Crystal, Symmetry, System, Functional, Remark, Result
Cs2AuCuSe2, C2/m, -, r2SCAN meta-GGA, doubtful, hole effective mass (harmonic mean over directions) 0.462 m₀
LiIrSn4, Fmmm, "Au substituting for Li, 1 in 4", PET-OMAD-S (machine-learned potential), -, energy of substitution 1.1 eV
CoB, Cmcm, -, DFT-LDA, -, DOS within ~0.4 eV of EF 0.463 states/eV per atom
SnSc2Te4, F222, -, DFT (PBEsol), doubtful: it relaxed to a cell whose proportions differ from the given one's by over 8%, volume per atom 30 Å³ per atom
SrMgGa4(10-10) surface, P6/mmm, 11.8 Å thick, mBEEF, doubtful, DOS within ~0.2 eV of EF 0.380 states/eV per atom
Cs2PoCl2Br4, I4/mmm, -, DFT (PBEsol), -, volume per atom 35 Å³ per atom
L12 Pt3In, Pm-3m, "Nb substituting for In, 1 in 8", WC, -, DOS within ~0.4 eV of EF 0.619 states/eV per atom
LaNiGe3, I4mm, "Al_Ge (5-fold site), 1-in-15 replacement", optB86b-vdW, doubtful: it includes the strain energy of another functional's geometry, energy of substitution 0.1 eV